Formula  Case  Theory  Remark  ΔE_seg (bulk Cu substitutional reference, negative = exothermic segregation) [eV]
Ni at the Cu Σ11 (332) symmetric tilt GB with [11̄0] tilt axis (fcc)  solute on the Cu site 3.3 Å away from the interface plane, boundary area of 1.20 nm² per solute atom  r2SCAN  this method missed its lab check  0.02